Computed values

The band of the antisymmetric deformation of SiH3 bonded to Si (4 modes per cell) at the reacting site after the step Si2H6(g) → SiH3* + SiH3* (at two neighbouring top atoms (bare Si and bare Si)) on otherwise hydrogen-terminated Si(111) surface (cell covering 1.2 square nanometres) was studied in r2SCAN+rVV10 (remark: not checked against measurements; the product may have lower forms), where its infrared intensity per cell for polarization perpendicular to the surface equals 0.3 km/mol.

The band of the O-H stretch of hydrogen-bonded OH bonded to Si (the 3rd highest in wavenumber of 3 such; one mode per cell) at the reacting site after the step O-H* + SiMe3(OMe) → O-SiMe2(OMe)* + CH4 on SiO$_2$ (amorphous, surface OH: 4.1 nm⁻²) (cell covering 1.5 square nanometres) was studied in r2SCAN+rVV10 (remark: not checked against measurements; one small patch, and a learned potential made the glass; the product may have lower forms), where its infrared intensity per cell for polarization perpendicular to the surface equals 77 km/mol.

Within r2SCAN+rVV10, the band of the antisymmetric N-C stretch of CH3 bonded to N (mixed with the rock of CH3 bonded to N; the 2nd highest in wavenumber of 3 such; one mode per cell) at the reacting site after the step Ti(NMe2)4 → Ti(NMe2)3* + NMe2* on pristine Ru(0001) (cell covering 1.0 square nanometres) (remark: not checked against measurements; the product may have lower forms) is found to have an infrared intensity per cell for polarization perpendicular to the surface of 0.4 km/mol.

Within rev-vdW-DF2, the band of the antisymmetric N-C stretch of CH3 bonded to N (mixed with the rock of CH3 bonded to N; the higher in wavenumber of 2 such; one mode per cell) at the reacting site after the step SiMe2(NMe2)2 → SiMe2(NMe2)* + NMe2* on bare monoclinic HfO$_2$ ($\bar{1}$11) slab (cell covering 1.3 square nanometres) (remark: not checked against measurements; the product may have lower forms) is found to have an infrared intensity per cell for polarization perpendicular to the surface of 0.2 km/mol.

Within PBEsol, the band of the O-H stretch of OH bonded to Ga and In (one mode per cell) at the reacting site after the step O-HfCl3* + H2O → O-HfCl2(OH)* + HCl (earlier: HfCl4 binds at O-H and loses Cl as HCl) on InGaZnO$_4$ (amorphous, surface OH: 6.9 nm⁻²) (cell covering 1.2 square nanometres) (remark: not checked against measurements; one small patch, and a learned potential made the glass; other bonds also changed, which the equation doesn't show; the product may have lower forms) is found to have an infrared intensity per cell for polarization perpendicular to the surface of 21 km/mol.

The band of the rock of NH2 bonded to Si (one mode per cell) at the reacting site before the step N-HfCl3* + N2H4 → N-HfCl2(NHNH2)* + HCl (earlier: HfCl4 binds at N-H and loses Cl as HCl) on (0001) face of beta-Si$_3$N$_4$ carrying 6.0 NH$_2$ sites and 6.0 NH sites per nm² (cell covering 1.5 square nanometres) was studied in rev-vdW-DF2 (remark: not checked against measurements; less sure, as it couples to atoms that were held), where its infrared intensity per cell for polarization perpendicular to the surface equals 26 km/mol.

The band of the bend of OH bonded to two Al and Hf (mixed with the bend of OH bonded to two Al; the higher in wavenumber of 2 such; one mode per cell) at the reacting site before the step O-H* + (O)2HfCl2* → (O)3HfCl* + HCl (earlier: HfCl4 binds at O-H and loses Cl as HCl, then the grafted group loses Cl as HCl to another O-H) on hydroxylated α-Al$_2$O$_3$(0001) slab bearing 15.3 bridging OH per square nanometer of surface (cell covering 1.4 square nanometres) was studied in PBEsol (remark: not checked against measurements; rough, from few k-points), where its absolute IR intensity A per cell (E ∥ surface, both directions summed) equals 280 km/mol.